At the r²SCAN level, an interstitial hydrogen atom (H_i) in zinc-blende cadmium telluride (net charge -1 e) shows an average Bader charge of 3 Cd atoms 5.4 Å from the defect center of 0.59 e.